First-principles data

Compound	System	Functional	Remark	Solution energy at the most stable site (per atom, from F2 gas) [eV]
an extra F atom in amorphous Ta2N	in one cell, at the most stable site, with nearby atoms Ta 2.15, Ta 2.19, Ta 2.26 Å away, without zero-point energy	PBEsol on rescaled r2SCAN geometries	not checked against measurements; a learned potential made the glass	-3.19